| crystal | case | method | remark | ΔE_mix vs. isostructural 2D ZrSnN2Cl2 and 2D HfSnN2Cl2 [meV/atom] |
|---|---|---|---|---|
| Sn2ZrHfN4Cl4 | sheet | PBE | doubtful: it includes the strain energy of another functional's geometry | 0.164 |